{"compound": "amorphous InGaZnO4", "system": "O atom (bonded to 2 In and 2 Zn; 3.95 Å from the defect) at interstitial H (charge -1; as a hydroxyl; nearest metals Zn at 2.1 Å, Ga at 2.4 Å, In at 2.5 Å, Zn at 2.6 Å and Zn at 2.7 Å)", "method": "LAK on r2SCAN geometries", "remark": "such values missed their lab check; a learned potential made the glass; metals trap two of the electrons, and in HSE06 such forms are almost never as stable as charge +1; includes a lasting rearrangement of the glass", "quadrupole coupling C_Q of ¹⁷O [MHz]": 2.43}
{"compound": "SiO2(101) (α-cristobalite) with 4.9 F nm⁻²", "system": "ligand transfer F* + Hacac → acac* + HF, which hands acac to a top Si atom (originally bonded to 3 O and 1 F), 1.63 nm² supercell", "method": "transition-state theory on HSE06-D3(BJ)//r2SCAN+rVV10", "remark": "r2SCAN+rVV10 missed its lab check on barriers; the products lie above the transition state", "log10 of the rate of crossing the barrier in s⁻¹ (from the gas at 1 Torr, per free site, 150 °C)": -9.3, "log10 of the rate of crossing the barrier in s⁻¹ (from the gas at 1 Torr, per free site, 250 °C)": -7.5, "log10 of the rate of crossing the barrier in s⁻¹ (from the gas at 1 Torr, per free site, 350 °C)": -6.4, "log10 of the rate constant of crossing the barrier in s⁻¹ (from the adsorbed state, 150 °C)": -2.4, "log10 of the rate constant of crossing the barrier in s⁻¹ (from the adsorbed state, 250 °C)": 0.3, "log10 of the rate constant of crossing the barrier in s⁻¹ (from the adsorbed state, 350 °C)": 2.2}
{"compound": "atomic H adsorbed on fluorinated monoclinic HfO2(001), with 7.6 bridging F per nm²", "system": "areal density of adsorbates: 0.95 nm⁻²", "method": "r2SCAN+rVV10", "remark": "not checked against measurements; one of several forms of this termination; the surface is metastable, as it has a lower form", "adsorption energy (negative if bound) [eV]": -0.82, "adsorption energy (against half a free H2 molecule) [eV]": 1.51}